Calculated properties

1. CsRbV2N4 [F-43m, No. 216]: DFT-r2SCAN bulk modulus 116 GPa
2. cubic perovskite strontium metasilicate, Ir_{Si}, 1 in 8: vdW-DF-C09 (remark: doubtful: differences from other cells or methods may come from unequal k-meshes, smearings or other settings) largest spin moment on one atom 0.466 μB
3. ZrMo3S5Te3 [P3m1, No. 156], S_{i}^0, 36-atom cell: HSE06+D3(BJ) (remark: doubtful) net spin moment of the cell 2.014 μB
4. TiCuAl5 [R3m], Zr substituting for Ti, 1 in 4: r2SCAN-L density of states within about 0.4 eV of the Fermi level 0.556 states/eV per atom